{"compound": "spinel ZnNi2O4", "system": "no spin", "method": "r2SCAN", "remark": "doubtful: it includes the strain energy of another functional's geometry", "total energy relative to the FM-initialised calculation [meV per Ni atom]": 378.2}
{"compound": "hcp Ni", "space_group": "P63/mmc", "system": "spins alternating (0001) planes", "method": "PBEsol", "remark": "doubtful: it includes the strain energy of another functional's geometry", "total energy relative to the FM-initialised calculation [meV per Ni atom]": 54.60}
{"compound": "PdNi", "space_group": "P-6m2", "system": "no spin", "method": "PBE", "total energy relative to the FM-initialised calculation [meV per Ni atom]": 99.77}
{"compound": "CuAu-type NiPt", "system": "spins alternating (100) planes", "method": "r2SCAN", "remark": "doubtful: it includes the strain energy of another functional's geometry", "total energy relative to the FM-initialised calculation [meV per Ni atom]": 78.12}
{"compound": "wolframite NiWO4", "system": "no spin", "method": "LDA", "remark": "doubtful: it includes the strain energy of another functional's geometry", "total energy relative to the FM-initialised calculation [meV per Ni atom]": 222.2}
{"compound": "Pd3Ni4", "space_group": "R-3m", "system": "no spin", "method": "PBEsol", "total energy relative to the FM-initialised calculation [meV per Ni atom]": 71.11}